crystal; symmetry; case; theory; remark; result; lab value
Tl₂Hg₃Ge₂Se₈; P222, No. 16; -; r²SCAN+rVV10; -; "theoretical density 7.08 g/cm^3; energy relative to the most stable decomposition products 11 meV atom⁻¹; cohesive energy of the solid 2.78 eV per atom"; -
Heusler LiNi₂Sn; -; -; r2SCAN; -; magnetic moment per atom 0.0 μB/atom; -
MnTcF6; P42nm; -; r2SCAN; -; "theoretical density 3.94 g/cm^3; cohesive energy of the solid 4.47 eV per atom"; -
Zn2B2O5; P-1; -; r2SCAN; -; "G-modulus 45 GPa; tensile modulus 121 GPa"; -
Na₃MoCl₆; P3̄1c, No. 163; -; r²SCAN+U+rVV10; the magnetic order is undecided; "site magnetic moment (max.) 2.17 μ_B; saturation magnetisation μ_0M_s 0.14 T; FM stabilisation energy against the most favourable competing order 0.0 meV per magnetic atom"; -
TlSr₂I₅; I4/mcm, No. 140; -; PBE; -; enthalpy of formation -1.4 eV per atom; -
Hg₃Mn₂Se₃; P3̄m1, No. 164; -; r²SCAN+rVV10; -; atomic volume 23 Å3/atom; -
CuCl; Fm3̄m, No. 225; -; HSE06; -; theoretical E_g^dir 4.23 eV; CuCl (zincblende, F-43m): band gap = 3.43 eV (4.2 K, direct)
Pu₃Rh₉Pb₂B₄; P6/mmm, No. 191; -; PBE; -; enthalpy of formation -0.5 eV per atom; -
NbRuAs; Pnma, No. 62; -; PBE; -; magnetic moment per atom 0.0 μB/atom; -
kagome Fe₃Sn₂; -; -; PBE; -; atomic volume 16 Å3/atom; -
Mn5P2Se2; P-3m1; -; r²SCAN linear response; -; Weiss constant θ from linear-response J_ij -2278 K; -
CaEu₂BN₃; P4/mmm, No. 123; -; r2SCAN; -; theoretical electronic band gap 0.0 eV; -
NaCrSe₂; R3̄m, No. 166; -; r²SCAN+rVV10; -; "theoretical density 4.74 g/cm^3; cohesive energy of the solid 3.67 eV per atom"; -
RbRu₂O₅F; Cm, No. 8; -; r²SCAN+rVV10; -; magnetic moment per atom 0.0 μB/atom; -
RbZnPO₄; P2₁, No. 4; -; DD-r²SCANH with spin-orbit coupling; -; E_g^dir − E_g (DD-r2SCANH) 0.00 eV; -
CaRu₃As₂; P6/mmm, No. 191; -; r²SCAN+rVV10; -; "theoretical density 8.08 g/cm^3; cohesive energy of the solid 5.10 eV per atom; N(E_F) 0.611 per eV per atom"; -
Cu₃MnSe₂S₂; Cmm2, No. 35; -; r2SCAN; -; "current spin polarization along the optimal direction 0.0 %; max. AM spin splitting 0.00 eV; average altermagnetic spin splitting 0.000 eV"; -
WRePt₂; Cmcm, No. 63; -; r2SCAN; -; magnetic moment per atom 0.0 μB/atom; -
ThI2F2; I-42d; -; r²SCAN+rVV10; -; "theoretical density 6.66 g/cm^3; energy relative to the most stable decomposition products 89 meV atom⁻¹; cohesive energy of the solid 5.04 eV per atom"; -
InAsF₆; R3̄m, No. 166; -; HSE06; -; atomic volume 17 Å3/atom; -
Mn₃Al; Fm3̄m, No. 225; -; r2SCAN; -; magnetic moment per atom 0.9 μB/atom; -
NiVO(AsO₄); C2/c, No. 15; -; r²SCAN+U; -; enthalpy of formation -1.8 eV per atom; -
Pa₂InGe₂; P4/mbm, No. 127; no spin; r2SCAN; -; bulk modulus B_0 106 GPa; -